Computed values

Within PBEsol ΔSCF on r2SCAN+rVV10 geometries, a Si atom (in C7H8OSi; bonded to O and C, and to 2 O of the surface) of the adsorbed product of the step O-H* + O-SiPh(OMe)2* → (O)2SiPh(OMe)* + MeOH (earlier: SiPh(OMe)3 binds at O-H and loses OMe as MeOH) on amorphous SiO₂ with 4.1 OH groups/nm² (coverage 0.69 per nm²) (remark: not checked against measurements; one small patch, and a learned potential made the glass; the surface is metastable, as it has a lower form; the product may have lower forms) is found to have a core-level Si 2p3/2 binding-energy shift (relative to Si bonded to 3 O and C in gaseous SiPh(OMe)3) of 0.89 eV.